* C12H12N4O7 in P21: hybrid DFT (HSE06) calculated E_g^dir 3.04 eV, calculated E_g^SOC 3.04 eV
* Ba3La2Ti2Nb2O15 in P-3m1: DFT (r2SCAN) formation energy -3.4 eV per atom
* C15H15CuN2O6P in P-1: r²SCAN+rVV10 magnetic moment at the Cu site 0.68 μB
* CaMgAg4 in F-43m: DFT (r2SCAN) average Bader volume per Ca atom 14.5 Å^3, average Bader volume per Mg atom 10.5 Å^3, average Bader volume per Ag atom 24.6 Å^3